Simulation summary

| Compound | Case | Functional | Remark | Result |
|---|---|---|---|---|
| Si(100)-(2×1), with one H on each dimer atom | etch step (*Si)SiI3 → *SiI + SiI2(g) (SiI2 leaving; once the site has reacted with 2 HI), 1.18 nm² cell | r2SCAN+rVV10 | this method missed its lab check on barriers | activation energy 1.29 eV; largest forward energy span between any two states of the reaction profile, including desorption 1.52 eV |
| SiO2 (amorphous, OH coverage 4.1 nm⁻²) | reaction O-H* + (O)2Ta(NMe2)3* → (O)3Ta(NMe2)2* + HNMe2 (later ligand exchange; following O-H* + Ta(NMe2)5 → O-Ta(NMe2)4* + HNMe2 and then O-H* + O-Ta(NMe2)4* → (O)2Ta(NMe2)3* + HNMe2; the grafted Ta is bonded to two O of the surface), simulation box cross-sectional area: 1.45 nm2 | r2SCAN+rVV10 | this method missed its lab check on barriers; a higher saddle may lie on the way; one patch of a glass that a learned potential made | activation energy 0.55 eV; backward activation energy from the adsorbed product complex 0.81 eV; maximum rise in energy from any state to a later one on the full reaction and desorption profile 0.83 eV |
| β-Si3N4(0001) with NH2 at 6.0 × 10¹⁴ cm⁻² and NH at 6.0 × 10¹⁴ cm⁻² | reaction N-AlMeCl* + N2H4 → N-AlCl(NHNH2)* + CH4 (co-reactant's ligand exchange; following N-H* + AlMe2Cl → N-AlMeCl* + CH4; the grafted Al is bonded to one N and two NH2 of the surface), simulation box cross-sectional area: 1.50 nm2 | HSE06-D3(BJ)//r2SCAN+rVV10 | r2SCAN+rVV10 missed its lab check on barriers | reaction barrier with respect to the adsorbed initial state 1.44 eV; energy of the activated complex with the isolated reactants taken as zero 0.91 eV; backward activation energy from the adsorbed product complex 1.74 eV |
| otherwise clean Ge(001)-(2×1) surface | reaction C3H7* → H* + C3H6(g) (β-hydride elimination; the group's β H atom goes to a surface Ge atom that is two bonds from its site) at the two atoms of one dimer (Ge-C3H7 and Ge-H), slab model with a 2.56 nm² lateral cell | r2SCAN+rVV10 | not checked against measurements | activation energy 1.59 eV; backward barrier from the adsorbed products 0.54 eV; maximum uphill energy along the full pathway through desorption, from any state to any later one 1.88 eV |